| Crystal | System | Theory | Remark | Result |
|---|---|---|---|---|
| (101)-oriented alpha-cristobalite SiO2 with 4.9 Q3 Si-OH surface sites per nm² | band of the bend of OH bonded to Si (mixed with the Si-O stretch of OH bonded to Si; motion of the slab's own bonds; the higher in wavenumber of 2 such; 4 modes per cell) at the reacting site before the step O-H* + SiPh(OMe)3 → O-SiPh(OMe)2* + MeOH, simulation cell of 1.6 nm² | r²SCAN+rVV10 | such values missed their lab check in r2SCAN+rVV10 | harmonic wavenumber (intensity-weighted mean) 959 cm-1; harmonic wavenumber with D in place of H 733 cm-1 |
| a-InGaZnO4 model prepared by cooling at 3 K/ps | Zn atom (bonded to 4 O; 2.95 Å from the defect) at an O vacancy holding one H (charge +1; as H on metal; the missing O was bonded to 1 In, 1 Ga and 2 Zn; nearest metals Zn at 1.8 Å, In at 2.2 Å, Zn at 2.3 Å, Zn at 3.0 Å and Ga at 3.1 Å) | HSE06 on r²SCAN geometries | such values missed their lab check; a learned potential made the glass | quadrupole coupling C_Q of ⁶⁷Zn -19.3 MHz |